Relaxed structures from a DFT study of Cu substituting for Al at the coincidence interface of Al-terminated θ-CuAl2(001) with Ta-terminated WC-type TaN(0001)

They can include metastable forms and reference structures, such as a clean host or a free molecule. Learned potentials proposed many of the starting structures, and made any amorphous part.

A periodic cell (Al61Cu32N45Ta60), relaxed in r2SCAN with the first 48 atoms held:
198
Lattice="6.0007 6.0007 0 -12.0015 6.0007 0 -0.9272 -0.064 23.9931" pbc="T T T"
Cu -1.676 2.666 0.045
Cu 0.016 4.354 0.049
Al -8.408 5.082 0.227
Al -3.831 6.52 0.214
Al -1 6.489 0.239
Al 1.745 6.916 0.224
Al -7.107 9.763 0.186
Al -3.812 3.678 0.258
Al -6.543 7.135 0.324
Al -4.467 9.224 0.326
Al 0.644 2.031 0.43
Al 2.367 4.183 0.426
Al 4.484 6.301 0.42
Al -0.233 8.9 1.346
N -9.531 5.256 20.32
N -7.523 7.259 20.347
N -5.535 9.249 20.348
N -1.137 2.862 20.418
N -3.934 3.651 20.368
N -6.737 4.447 20.389
N 0.883 4.844 20.41
N -1.928 5.659 20.368
N -12.331 6.046 20.366
N -4.745 6.469 20.356
N 2.879 6.842 20.411
N 0.071 7.654 20.395
N -10.321 8.055 20.365
N -2.721 8.462 20.39
N -8.333 10.058 20.376
Ta -4.314 2.047 21.843
Ta -5.137 4.861 21.806
Ta -7.973 5.676 21.791
Ta -0.339 6.023 21.839
Ta -10.721 6.429 21.774
Ta -3.154 6.846 21.805
Ta -8.712 8.436 21.81
Ta -3.969 9.682 21.793
Ta -6.727 10.421 21.815
Ta -1.525 1.22 21.89
Ta 0.488 3.234 21.888
Ta -2.366 4.076 21.852
Ta 2.478 5.23 21.939
Ta -5.948 7.657 21.87
Ta -1.124 8.832 21.93
Cu -6.841 4.748 23.86
Cu -3.059 8.53 23.858
Cu -11.805 5.641 23.961
Cu -9.945 7.494 23.956
Cu -8.215 8.462 1.947
Cu -5.785 10.893 1.933
Cu -2.853 2.034 1.965
Cu 0.615 5.517 2.015
Cu -5.342 5.336 2.062
Cu -2.585 8.097 2.099
Al -1.341 4.003 2.446
Al -9.681 6.367 2.52
Al -0.573 1.218 2.99
Al 1.469 3.249 3.05
Al -7.701 4.425 3.261
Al -3.271 6.068 3.317
Al -6.429 7.296 3.271
Al -4.486 9.24 3.281
Al -7.701 10.4 3.284
Al -4.581 3.216 3.361
Al 2.473 6.223 3.402
Al -0.502 7.283 3.424
Cu -2.467 2.331 4.324
Cu -8.567 8.153 4.271
Cu -5.485 11.325 4.256
Cu 0.415 5.206 4.421
Cu -5.531 5.286 4.439
Cu -2.514 8.265 4.502
Al -6.548 9.267 5.393
Al -3.396 4.374 5.453
Al 4.443 6.301 5.537
Al -10.591 7.313 5.453
Al -6.477 3.236 5.604
Al -0.447 3.229 5.646
Al 2.511 4.286 5.565
Al -7.611 6.121 5.63
Al -4.578 7.387 5.571
Al 1.401 7.296 5.657
Al -3.54 10.252 5.72
Al -1.54 6.249 5.769
Cu -2.546 2.382 6.72
Cu -8.539 8.205 6.665
Cu -5.568 11.361 6.665
Cu -5.346 5.292 6.803
Cu 0.52 5.241 6.903
Cu -2.454 8.304 6.982
Cu -5.249 9 7.427
Al 1.49 3.15 7.899
Al -7.598 10.22 7.862
Al -7.38 4.369 7.973
Al -9.52 6.218 7.964
Al 2.564 6.193 7.959
Al -0.595 1.211 8.113
Al -5.088 2.677 8.099
Al -3.023 4.641 8.083
Al -6.698 7.101 8.146
Al -0.941 6.62 8.454
Al -3.946 7.155 8.494
Cu -0.741 3.839 8.564
Cu -3.487 9.696 8.944
Cu -2.734 2.316 9.021
Cu -5.533 11.046 9.002
Cu -5.277 5.053 9.148
Cu -8.627 8.281 9.114
Al 1.634 2.064 10.805
Al -1.209 2.862 10.844
Al -4.026 3.568 10.81
Al 3.663 4.073 10.772
Al -6.867 4.341 10.819
Al 0.741 4.862 10.764
Al -9.587 5.305 10.835
Al -1.938 5.652 10.829
Al 2.685 6.854 10.828
Cu -0.055 7.533 10.777
Al -5.467 9.264 10.788
Al -0.393 0.142 10.908
Al -4.729 6.521 10.943
Al -7.461 7.158 10.856
Al -2.648 8.344 10.855
Ta -1.549 1.25 13.123
Ta -4.356 2.041 13.122
Ta 0.468 3.24 13.095
Ta -2.339 4.06 13.101
Ta -5.136 4.844 13.137
Ta 2.464 5.237 13.09
Ta -7.928 5.642 13.097
Ta -0.328 6.047 13.13
Ta -10.722 6.444 13.117
Ta -3.128 6.84 13.146
Ta -5.937 7.663 13.109
Ta -8.73 8.451 13.129
Ta -1.119 8.83 13.117
Ta -3.921 9.642 13.136
Ta -6.73 10.447 13.11
N -1.144 2.858 14.581
N -3.945 3.654 14.584
N -6.741 4.452 14.585
N 0.864 4.85 14.577
N -9.537 5.256 14.581
N -1.932 5.655 14.594
N -12.343 6.057 14.579
N -4.744 6.458 14.596
N 2.854 6.849 14.583
N -7.536 7.256 14.58
N 0.057 7.649 14.599
N -10.34 8.063 14.581
N -2.731 8.452 14.593
N -5.539 9.263 14.585
N -8.344 10.059 14.58
Ta -1.536 1.251 16.028
Ta -4.334 2.047 16.03
Ta 0.465 3.251 16.026
Ta -2.333 4.048 16.028
Ta -5.133 4.849 16.027
Ta 2.466 5.251 16.027
Ta -7.933 5.651 16.017
Ta -0.33 6.046 16.034
Ta -10.737 6.455 16.018
Ta -3.131 6.849 16.032
Ta -5.933 7.652 16.021
Ta -8.735 8.453 16.02
Ta -1.13 8.848 16.031
Ta -3.932 9.652 16.02
Ta -6.736 10.455 16.019
N -1.135 2.853 17.489
N -3.934 3.649 17.485
N -6.735 4.449 17.48
N 0.868 4.851 17.492
N -9.535 5.255 17.464
N -1.931 5.651 17.486
N -12.341 6.057 17.474
N -4.736 6.454 17.478
N 2.866 6.851 17.492
N -7.535 7.255 17.469
N 0.067 7.652 17.491
N -10.339 8.06 17.474
N -2.729 8.453 17.482
N -5.536 9.255 17.47
N -8.339 10.059 17.478
Ta -4.33 2.046 18.947
Ta -2.329 4.049 18.941
Ta -5.131 4.848 18.93
Ta -7.928 5.649 18.914
Ta -0.326 6.05 18.947
Ta -10.734 6.454 18.911
Ta -3.128 6.852 18.931
Ta -5.93 7.652 18.923
Ta -8.731 8.454 18.922
Ta -3.927 9.65 18.915
Ta -6.733 10.453 18.924
Ta -1.532 1.252 18.953
Ta 0.468 3.251 18.952
Ta 2.47 5.251 18.956
Ta -1.128 8.85 18.953

A periodic cell (Al61Cu32N45Ta60), relaxed in r2SCAN with the first 48 atoms held:
198
Lattice="6.0007 6.0007 0 -12.0015 6.0007 0 -0.9272 -0.064 23.9931" pbc="T T T"
Cu -1.676 2.666 0.045
Cu 0.016 4.354 0.049
Al -8.408 5.082 0.227
Al -3.831 6.52 0.214
Al -1 6.489 0.239
Al 1.745 6.916 0.224
Al -7.107 9.763 0.186
Al -3.812 3.678 0.258
Al -6.543 7.135 0.324
Al -4.467 9.224 0.326
Al 0.644 2.031 0.43
Al 2.367 4.183 0.426
Al 4.484 6.301 0.42
Al -0.233 8.9 1.346
N -9.531 5.256 20.32
N -7.523 7.259 20.347
N -5.535 9.249 20.348
N -1.137 2.862 20.418
N -3.934 3.651 20.368
N -6.737 4.447 20.389
N 0.883 4.844 20.41
N -1.928 5.659 20.368
N -12.331 6.046 20.366
N -4.745 6.469 20.356
N 2.879 6.842 20.411
N 0.071 7.654 20.395
N -10.321 8.055 20.365
N -2.721 8.462 20.39
N -8.333 10.058 20.376
Ta -4.314 2.047 21.843
Ta -5.137 4.861 21.806
Ta -7.973 5.676 21.791
Ta -0.339 6.023 21.839
Ta -10.721 6.429 21.774
Ta -3.154 6.846 21.805
Ta -8.712 8.436 21.81
Ta -3.969 9.682 21.793
Ta -6.727 10.421 21.815
Ta -1.525 1.22 21.89
Ta 0.488 3.234 21.888
Ta -2.366 4.076 21.852
Ta 2.478 5.23 21.939
Ta -5.948 7.657 21.87
Ta -1.124 8.832 21.93
Cu -6.841 4.748 23.86
Cu -3.059 8.53 23.858
Cu -11.805 5.641 23.961
Cu -9.945 7.494 23.956
Cu -8.229 8.466 1.949
Cu -5.785 10.912 1.948
Cu -2.854 2.033 1.969
Cu 0.606 5.529 2.011
Cu -5.353 5.353 2.058
Cu -2.607 8.114 2.101
Al -1.354 4.014 2.456
Al -9.687 6.37 2.535
Al -0.581 1.218 3
Al 1.457 3.253 3.047
Al -4.586 3.227 3.347
Al -7.714 4.422 3.258
Al -3.286 6.07 3.321
Al -6.447 7.307 3.276
Al -4.504 9.252 3.3
Al -7.702 10.394 3.289
Al 2.473 6.212 3.4
Al -0.521 7.295 3.426
Cu -2.482 2.323 4.332
Cu -8.587 8.151 4.277
Cu -5.509 11.329 4.298
Cu 0.399 5.217 4.412
Cu -5.553 5.295 4.431
Cu -2.538 8.267 4.508
Al -6.576 9.279 5.404
Al -3.445 4.35 5.457
Al -10.6 7.307 5.482
Al -6.5 3.242 5.586
Al -0.453 3.232 5.619
Al 2.482 4.281 5.557
Al -7.644 6.119 5.631
Al 4.421 6.295 5.568
Al 1.392 7.295 5.637
Al -4.609 7.396 5.577
Al -1.583 6.23 5.747
Al -3.573 10.25 5.765
Cu -2.537 2.374 6.726
Cu -8.553 8.209 6.682
Cu -5.6 11.378 6.738
Cu -5.391 5.298 6.799
Cu 0.492 5.248 6.887
Cu -2.471 8.293 6.988
Cu -5.327 9 7.454
Al -7.681 10.279 7.838
Al 1.433 3.126 7.879
Al -5.036 2.754 7.968
Al -7.401 4.356 7.979
Al -3.007 4.7 8.028
Al -9.579 6.241 8.037
Al 2.466 6.253 8.01
Al -6.75 7.081 8.16
Al -0.65 1.196 8.268
Al -0.965 6.679 8.394
Al -4.011 7.176 8.491
Cu -0.73 3.965 8.647
Cu -3.527 9.714 8.909
Cu -2.737 2.395 9.023
Cu -5.268 5.014 9.146
Cu -8.658 8.333 9.133
Cu -5.635 11.009 9.097
Al -8.196 10.18 10.721
Al 1.539 1.975 10.752
Al -1.152 2.819 10.85
Al -3.942 3.615 10.828
Al -6.903 4.41 10.826
Al 0.825 4.804 10.767
Al -9.66 5.275 10.847
Al -1.88 5.604 10.802
Al 2.851 6.841 10.822
Al 0.022 7.63 10.821
Al -5.465 9.212 10.789
Al -4.742 6.493 10.94
Al -7.494 7.168 10.851
Al -2.717 8.368 10.853
Cu -0.436 0.253 10.953
Ta -1.542 1.252 13.147
Ta -4.345 2.04 13.111
Ta 0.481 3.242 13.098
Ta -2.329 4.05 13.111
Ta -5.135 4.837 13.137
Ta 2.475 5.242 13.085
Ta -7.935 5.643 13.091
Ta -0.322 6.035 13.128
Ta -10.722 6.45 13.123
Ta -3.118 6.831 13.134
Ta -5.934 7.659 13.102
Ta -8.731 8.459 13.098
Ta -1.128 8.835 13.118
Ta -3.921 9.637 13.144
Ta -6.718 10.45 13.1
N -1.136 2.857 14.589
N -3.94 3.65 14.586
N -6.742 4.451 14.585
N 0.872 4.849 14.579
N -9.537 5.256 14.581
N -1.928 5.652 14.595
N -12.34 6.058 14.576
N -4.739 6.454 14.587
N 2.857 6.849 14.588
N -7.539 7.26 14.569
N 0.06 7.65 14.593
N -10.333 8.062 14.577
N -2.728 8.446 14.594
N -5.537 9.261 14.582
N -8.335 10.06 14.568
Ta -1.533 1.251 16.032
Ta -4.332 2.047 16.031
Ta 0.469 3.252 16.027
Ta -2.33 4.048 16.03
Ta -5.132 4.847 16.026
Ta 2.469 5.25 16.026
Ta -7.931 5.651 16.014
Ta -0.328 6.047 16.034
Ta -10.733 6.454 16.016
Ta -3.129 6.847 16.03
Ta -5.932 7.651 16.017
Ta -8.731 8.454 16.012
Ta -1.129 8.847 16.032
Ta -3.93 9.65 16.02
Ta -6.733 10.454 16.014
N -1.133 2.853 17.491
N -3.933 3.649 17.485
N -6.734 4.449 17.478
N 0.87 4.851 17.492
N -9.533 5.254 17.463
N -1.93 5.651 17.486
N -12.339 6.056 17.474
N -4.735 6.453 17.476
N 2.867 6.851 17.493
N -7.533 7.255 17.465
N 0.069 7.651 17.491
N -10.336 8.06 17.472
N -2.728 8.452 17.481
N -5.535 9.254 17.468
N -8.337 10.058 17.474
Ta -4.33 2.046 18.947
Ta -2.329 4.049 18.942
Ta -5.131 4.848 18.929
Ta -7.928 5.649 18.913
Ta -0.325 6.05 18.947
Ta -10.732 6.454 18.911
Ta -3.127 6.851 18.93
Ta -5.93 7.652 18.921
Ta -8.73 8.454 18.92
Ta -3.927 9.65 18.915
Ta -6.732 10.453 18.922
Ta -1.53 1.252 18.954
Ta 0.47 3.251 18.952
Ta 2.471 5.251 18.955
Ta -1.128 8.85 18.952

A periodic cell (Al61Cu32N45Ta60), relaxed in r2SCAN with the first 48 atoms held:
198
Lattice="6.0007 6.0007 0 -12.0015 6.0007 0 -0.9272 -0.064 23.9931" pbc="T T T"
Cu -1.676 2.666 0.045
Cu 0.016 4.354 0.049
Al -8.408 5.082 0.227
Al -3.831 6.52 0.214
Al -1 6.489 0.239
Al 1.745 6.916 0.224
Al -7.107 9.763 0.186
Al -3.812 3.678 0.258
Al -6.543 7.135 0.324
Al -4.467 9.224 0.326
Al 0.644 2.031 0.43
Al 2.367 4.183 0.426
Al 4.484 6.301 0.42
Al -0.233 8.9 1.346
N -9.531 5.256 20.32
N -7.523 7.259 20.347
N -5.535 9.249 20.348
N -1.137 2.862 20.418
N -3.934 3.651 20.368
N -6.737 4.447 20.389
N 0.883 4.844 20.41
N -1.928 5.659 20.368
N -12.331 6.046 20.366
N -4.745 6.469 20.356
N 2.879 6.842 20.411
N 0.071 7.654 20.395
N -10.321 8.055 20.365
N -2.721 8.462 20.39
N -8.333 10.058 20.376
Ta -4.314 2.047 21.843
Ta -5.137 4.861 21.806
Ta -7.973 5.676 21.791
Ta -0.339 6.023 21.839
Ta -10.721 6.429 21.774
Ta -3.154 6.846 21.805
Ta -8.712 8.436 21.81
Ta -3.969 9.682 21.793
Ta -6.727 10.421 21.815
Ta -1.525 1.22 21.89
Ta 0.488 3.234 21.888
Ta -2.366 4.076 21.852
Ta 2.478 5.23 21.939
Ta -5.948 7.657 21.87
Ta -1.124 8.832 21.93
Cu -6.841 4.748 23.86
Cu -3.059 8.53 23.858
Cu -11.805 5.641 23.961
Cu -9.945 7.494 23.956
Cu -8.204 8.451 1.944
Cu -5.772 10.881 1.929
Cu -2.846 2.029 1.964
Cu 0.624 5.509 2.012
Cu -5.334 5.329 2.06
Cu -2.578 8.083 2.098
Al -1.329 3.995 2.459
Al -9.67 6.356 2.524
Al -0.56 1.204 2.986
Al 1.484 3.237 3.042
Al -7.694 4.415 3.264
Al -3.268 6.058 3.318
Al -6.417 7.286 3.271
Al -4.476 9.223 3.282
Al -7.683 10.384 3.278
Al -4.57 3.209 3.354
Al 2.493 6.205 3.388
Al -0.491 7.273 3.417
Cu -5.467 11.31 4.248
Cu -2.454 2.317 4.319
Cu -8.551 8.141 4.266
Cu 0.432 5.195 4.414
Cu -5.522 5.275 4.438
Cu -2.503 8.25 4.503
Al -10.575 7.298 5.44
Al -6.532 9.256 5.389
Al -3.4 4.35 5.457
Al 2.525 4.269 5.548
Al 4.452 6.28 5.524
Al -6.46 3.219 5.594
Al -0.432 3.211 5.63
Al -7.601 6.105 5.63
Al 1.425 7.273 5.639
Al -4.565 7.37 5.579
Al -1.535 6.219 5.74
Al -3.529 10.228 5.729
Cu -2.528 2.362 6.716
Cu -8.52 8.195 6.658
Cu -5.559 11.345 6.655
Cu -5.343 5.277 6.807
Cu 0.534 5.222 6.893
Cu -2.429 8.274 6.989
Cu -5.255 8.982 7.439
Al 1.499 3.129 7.876
Al -9.502 6.208 7.948
Al -7.595 10.225 7.858
Al -5.042 2.673 8.032
Al -7.36 4.337 7.973
Al 2.545 6.186 7.987
Al -0.607 1.174 8.093
Al -3.02 4.623 8.079
Al -6.695 7.073 8.164
Al -0.945 6.583 8.401
Cu -0.754 3.778 8.477
Al -3.944 7.142 8.495
Cu -3.477 9.701 8.933
Cu -2.709 2.295 9.028
Cu -5.517 11.054 8.996
Cu -8.623 8.277 9.101
Cu -5.259 5.006 9.159
Al 1.608 2.154 10.793
Al -1.141 2.907 10.84
Al -3.923 3.597 10.813
Al 3.584 4.099 10.766
Al -6.907 4.396 10.818
Al -9.608 5.33 10.826
Al -1.85 5.599 10.825
Al 2.732 6.797 10.83
Al 0.021 7.59 10.82
Al -5.499 9.276 10.78
Al -0.399 0.146 10.898
Cu 0.776 4.822 10.878
Al -4.742 6.509 10.936
Al -7.477 7.191 10.867
Al -2.728 8.37 10.87
Ta -1.552 1.257 13.123
Ta -4.353 2.047 13.116
Ta 0.469 3.244 13.117
Ta -2.343 4.054 13.118
Ta -5.14 4.84 13.133
Ta 2.463 5.243 13.101
Ta -7.935 5.647 13.095
Ta -0.328 6.039 13.144
Ta -10.729 6.455 13.11
Ta -3.122 6.834 13.134
Ta -5.933 7.664 13.107
Ta -8.732 8.455 13.134
Ta -1.131 8.836 13.116
Ta -3.928 9.648 13.135
Ta -6.734 10.449 13.106
N -1.144 2.86 14.589
N -3.947 3.654 14.591
N -6.744 4.453 14.584
N 0.866 4.849 14.585
N -9.541 5.261 14.579
N -1.933 5.653 14.6
N -12.345 6.06 14.578
N -4.743 6.455 14.587
N 2.852 6.855 14.588
N -7.537 7.257 14.579
N 0.056 7.652 14.598
N -10.341 8.066 14.586
N -2.735 8.452 14.589
N -5.542 9.265 14.583
N -8.346 10.061 14.582
Ta -1.537 1.253 16.031
Ta -4.336 2.049 16.034
Ta 0.464 3.252 16.031
Ta -2.336 4.049 16.033
Ta -5.135 4.849 16.026
Ta 2.465 5.253 16.031
Ta -7.935 5.652 16.016
Ta -0.332 6.049 16.037
Ta -10.738 6.456 16.017
Ta -3.133 6.85 16.03
Ta -5.934 7.653 16.02
Ta -8.734 8.454 16.02
Ta -1.133 8.85 16.032
Ta -3.934 9.653 16.019
Ta -6.737 10.457 16.018
N -1.136 2.853 17.493
N -3.936 3.65 17.487
N -6.736 4.45 17.479
N 0.867 4.852 17.495
N -9.536 5.255 17.463
N -1.933 5.652 17.488
N -12.342 6.058 17.474
N -4.737 6.455 17.477
N 2.865 6.853 17.495
N -7.535 7.255 17.468
N 0.066 7.653 17.493
N -10.339 8.06 17.475
N -2.731 8.454 17.481
N -5.537 9.256 17.469
N -8.339 10.06 17.478
Ta -4.331 2.047 18.948
Ta -2.33 4.05 18.943
Ta -5.132 4.849 18.93
Ta -7.929 5.649 18.914
Ta -0.327 6.051 18.948
Ta -10.734 6.454 18.912
Ta -3.129 6.852 18.93
Ta -5.931 7.652 18.922
Ta -8.731 8.454 18.923
Ta -3.928 9.651 18.915
Ta -6.733 10.453 18.923
Ta -1.532 1.253 18.954
Ta 0.468 3.252 18.954
Ta 2.47 5.251 18.957
Ta -1.129 8.85 18.953

A slab (Al61Cu32N45Ta60), relaxed in r2SCAN with the first 48 atoms held:
198
Lattice="6.0007 6.0007 0 -12.0015 6.0007 0 0 0 35.52" pbc="T T F"
N 1.68 2.054 13.746
N -9.531 5.256 13.701
N -1.928 5.659 13.749
N 5.671 6.046 13.747
N -4.745 6.469 13.737
N -7.523 7.259 13.728
N -5.535 9.249 13.729
N -1.137 2.862 13.8
N -3.934 3.651 13.75
N 3.668 4.057 13.757
N -6.737 4.447 13.77
N 0.883 4.844 13.791
N 2.879 6.842 13.792
N 0.071 7.654 13.776
N -2.721 8.462 13.771
Ta -2.366 4.076 15.233
Ta -5.137 4.861 15.187
Ta -7.973 5.676 15.172
Ta -0.339 6.023 15.22
Ta -10.721 6.429 15.155
Ta -3.154 6.846 15.186
Ta 1.687 8.048 15.224
Ta -8.712 8.436 15.191
Ta -3.969 9.682 15.174
Ta -6.727 10.421 15.196
Ta -1.525 1.22 15.271
Ta 0.488 3.234 15.269
Ta 2.478 5.23 15.32
Ta -5.948 7.657 15.251
Ta -1.124 8.832 15.311
Cu -6.841 4.748 17.242
Cu -3.059 8.53 17.239
Cu -9.945 7.494 17.337
Cu -5.804 11.642 17.342
Cu -2.603 2.602 17.419
Cu -0.912 4.29 17.423
Al -4.739 3.614 17.632
Al -9.335 5.018 17.601
Al -1.927 6.425 17.613
Al -4.758 6.456 17.589
Al 0.818 6.852 17.598
Al -8.035 9.699 17.561
Al -7.471 7.071 17.698
Al -5.394 9.16 17.7
Al -0.283 1.967 17.804
Al 1.44 4.119 17.8
Al 3.557 6.237 17.795
Al -1.16 8.836 18.72
Ta -1.534 1.257 6.513
Ta 0.467 3.257 6.513
Ta -2.331 4.054 6.514
Ta -5.13 4.853 6.507
Ta 2.467 5.257 6.514
Ta -7.932 5.655 6.5
Ta -0.331 6.055 6.515
Ta -10.735 6.458 6.503
Ta -3.13 6.854 6.507
Ta -5.932 7.655 6.5
Ta 1.669 8.055 6.515
Ta -8.734 8.458 6.504
Ta -1.129 8.854 6.508
Ta -3.931 9.655 6.5
Ta -6.734 10.458 6.504
N 1.665 2.059 7.98
N -1.133 2.856 7.989
N -3.932 3.654 7.987
N 3.665 4.059 7.981
N -6.732 4.454 7.979
N 0.868 4.856 7.99
N -9.534 5.257 7.973
N -1.931 5.655 7.987
N 5.665 6.059 7.98
N -4.732 6.455 7.978
N 2.868 6.856 7.99
N -7.534 7.258 7.973
N 0.069 7.655 7.988
N -2.731 8.455 7.979
N -5.534 9.258 7.973
Ta -1.528 1.251 9.416
Ta 0.472 3.252 9.415
Ta -2.326 4.05 9.414
Ta -5.126 4.849 9.405
Ta 2.473 5.251 9.417
Ta -7.927 5.65 9.396
Ta -0.326 6.05 9.416
Ta -10.729 6.452 9.398
Ta -3.126 6.85 9.405
Ta -5.927 7.65 9.397
Ta 1.674 8.05 9.416
Ta -8.729 8.453 9.401
Ta -1.125 8.849 9.409
Ta -3.926 9.65 9.396
Ta -6.729 10.452 9.401
N -9.531 5.253 10.846
N 1.668 2.058 10.859
N -1.13 2.853 10.879
N -3.93 3.651 10.87
N 3.667 4.057 10.863
N -6.73 4.449 10.861
N 0.871 4.853 10.88
N -1.928 5.653 10.87
N 5.666 6.056 10.86
N -4.731 6.454 10.858
N 2.871 6.853 10.88
N -7.53 7.255 10.851
N 0.07 7.653 10.875
N -2.726 8.454 10.862
N -5.532 9.254 10.851
Ta -1.529 1.252 12.337
Ta 0.471 3.251 12.336
Ta -2.327 4.05 12.325
Ta -5.129 4.849 12.31
Ta 2.473 5.251 12.34
Ta -7.926 5.649 12.295
Ta -0.324 6.051 12.329
Ta -10.731 6.453 12.293
Ta -3.126 6.852 12.31
Ta -5.928 7.652 12.303
Ta 1.673 8.048 12.329
Ta -8.728 8.453 12.305
Ta -1.126 8.85 12.333
Ta -3.925 9.65 12.295
Ta -6.73 10.452 12.306
Cu -3.78 1.977 19.343
Cu -9.142 8.398 19.318
Cu -6.73 10.84 19.304
Cu -0.327 5.451 19.369
Cu -6.336 5.247 19.456
Cu -3.548 7.996 19.459
Al -2.282 3.945 19.871
Al -10.62 6.297 19.877
Al -1.505 1.148 20.366
Al 0.53 3.179 20.39
Al -5.462 9.15 20.634
Al -2.681 10.322 20.622
Al -5.536 3.124 20.732
Al 3.385 4.301 20.687
Al -4.266 5.965 20.676
Al 1.535 6.13 20.74
Al -7.395 7.193 20.661
Al -1.472 7.206 20.772
Cu -9.516 8.087 21.632
Cu -6.419 11.225 21.63
Cu -3.446 2.207 21.711
Cu -0.54 5.132 21.749
Cu -6.516 5.163 21.836
Cu -3.515 8.161 21.858
Al 0.431 1.266 22.762
Al -4.393 4.242 22.846
Al -7.448 9.153 22.838
Al -1.454 3.167 22.947
Al 1.534 4.183 22.895
Al 3.477 6.161 22.885
Al -8.585 6.063 22.963
Al -2.539 6.12 23.017
Al -5.565 7.223 23.005
Al 0.444 7.185 23.008
Al -1.508 9.097 22.996
Al -4.504 10.149 23.075
Cu -9.475 8.166 24.048
Cu -6.526 11.251 24.045
Cu -3.526 2.249 24.102
Cu -6.396 5.066 24.224
Cu -0.46 5.175 24.247
Cu -3.581 8.151 24.36
Cu -5.994 8.964 24.913
Al -10.529 6.243 25.097
Al -1.432 1.225 25.222
Al 0.596 3.093 25.222
Al 3.614 4.086 25.293
Al 1.696 5.995 25.286
Al -7.604 7.024 25.317
Al -2.575 10.271 25.291
Al -4.257 4.409 25.52
Al -0.144 8.473 25.453
Cu -1.93 3.709 25.569
Al -2.183 6.532 25.627
Al -4.979 6.968 26.166
Cu -3.603 2.095 26.46
Cu -6.431 4.966 26.612
Cu -6.295 11.183 26.57
Cu -9.387 7.949 26.76
Cu -4.386 9.305 26.813
Al -0.395 4.913 27.025
Al -6.914 8.949 27.368
Al 0.219 1.614 27.489
Al 2.044 4.141 27.569
Al 3.703 6.171 27.581
Al -10.069 5.587 27.66
Al -2.954 5.196 27.894
Cu 1.237 6.519 27.871
Al -2.105 9.774 27.944
Al -1.083 7.289 28.026
Al -1.96 2.854 28.144
Al -5.105 3.168 28.091
Al -7.696 6.574 28.146
Al -3.718 7.664 28.534
Al -5.429 5.636 28.956
